Simulation summary

Calculations on BaTi$_2$Sb$_2$S (space group P4/mmm) with DFT-PBEsol yield a cell length a of 4.675 angstrom, a c-axis length of 6.494 angstrom, a mass density of 5.951 g/cc, a mean nearest-neighbour (NN) spacing of 2.673 angstrom, a minimum first-shell coordination distance d$_{min}$ of Ti of 2.337 angstrom and a longest Ti–neighbour distance in the first coordination sphere of 2.337 angstrom.

With DFT (r2SCAN), we obtain for ordered Sn$_{0.5}$Si$_{0.5}$O$_2$ (space group Cmmm) (shear strain of +4.5% between the [001] and [010] directions) (remark: without LO-TO splitting) an ω$_{max}$(Γ) of 859 1/cm.

With PBE+D3(BJ), we obtain for trigonal Te (space group P3121) (+2% uniaxial strain along [1-100]) (remark: doubtful: the gap is so narrow that the bands may be crossed or inverted) a theoretical band-gap energy of 0.05 eV. As measured, unstrained Te (P3121) has a band gap of 0.34 eV (direct).

Calculations on ordered Ge$_{0.25}$Si$_{0.75}$ (space group P2/m) ((100) in-plane biaxial strain of -0.8%) with DFT-PBEsol yield an E$_{strained}$ − E$_{unstrained}$ of 1.621 meV/atom and a direction-averaged in-plane stress σ$_{ip}$ (positive for tension) of -1.638 GPa.